DFT results

Compound & Space group & Functional & Calculated bandgap [eV] \\
\hline
AgAuLu$_{2}$S$_{6}$Sr$_{2}$ & Amm2 & MS0 & 2.19 \\